Calculated properties

| Crystal | Space group | Functional | Remark | Mixing enthalpy with respect to P4/mmm TiRh and P4/mmm VRh [meV atom⁻¹] |
|---|---|---|---|---|
| Ti3VRh4 | I4/mmm | MACE-MPA-0 (machine-learned potential) | doubtful: the cell and its end members may not have kept one structure | 25.24 |